{"compound": "Ga5NAs4", "space_group": "Imm2", "method": "TM", "computed band gap E_g [eV]": 0.00}